Computed values

PBEsol run on Ga₇P₄As₃ [R3, #146], under biaxial strain of +1% in the (0001) plane, other dimensions fixed finished: strain energy = 2.578 meV atom⁻¹, mean in-plane stress σ∥ (positive = tensile) = 1.893 GPa
MEAM (force field) run on MnFe₅ [P-3m1, #164], +0.75% biaxial strain parallel to (0001) finished: strain energy = 1.390 meV atom⁻¹, mean in-plane stress σ∥ (positive = tensile) = 2.485 GPa
PBEsol run on rhombohedral Ba₂BiTaO₆, +1% uniaxial deformation along [0001] finished: strain energy = 0.560 meV atom⁻¹, axial stress under uniaxial loading (tensile positive) = 1.263 GPa
GFN1-xTB (tight binding) run on MoTiS₄ [P-3m1, #164], -1.5% biaxial strain parallel to (0001) (remark: doubtful: it relaxed to a cell whose proportions differ from the given one's by over 8%) finished: strain energy = 4.421 meV atom⁻¹, mean in-plane stress σ∥ (positive = tensile) = -2.889 GPa
PBEsol run on Sr2ZnN2 [I4/mmm], +1% biaxial strain in the (100) plane finished: strain energy = 1.890 meV atom⁻¹, mean in-plane stress σ∥ (positive = tensile) = 1.683 GPa
PBEsol run on ZrTiO4 [P2/c], +2% biaxial strain in the (010) plane finished: strain energy = 5.533 meV atom⁻¹, mean in-plane stress σ∥ (positive = tensile) = 3.635 GPa
EAM (force field) run on W4Mo3 [Fmm2], -1% biaxial strain in the (001) plane finished: strain energy = 5.274 meV atom⁻¹, mean in-plane stress σ∥ (positive = tensile) = -5.444 GPa
GFN1-xTB (tight binding) run on ordered In₀.₂₅Ga₀.₂₅Al₀.₅P [P-42m, #111], -2.4% uniaxial deformation along [001] finished: strain energy = 2.365 meV atom⁻¹, axial stress under uniaxial loading (tensile positive) = -1.336 GPa
HSE06 run on BN [Fmm2], -1.2% uniaxial strain along [100] (remark: doubtful: it includes the strain energy of another functional's geometry) finished: strain energy = -0.051 meV atom⁻¹
PBE run on InB₃P₄ [P-43m, #215], +0.8% uniaxial deformation along [111] finished: strain energy = 0.586 meV atom⁻¹, axial stress under uniaxial loading (tensile positive) = 1.669 GPa
PBE run on rock-salt MgS [Fm-3m], +3% biaxial strain in the (001) plane finished: strain energy = 13.86 meV atom⁻¹, mean in-plane stress σ∥ (positive = tensile) = 3.863 GPa
Vashishta (force field) run on low quartz (silica), -2% biaxial strain parallel to (0001) finished: strain energy = 2.432 meV atom⁻¹, mean in-plane stress σ∥ (positive = tensile) = -1.589 GPa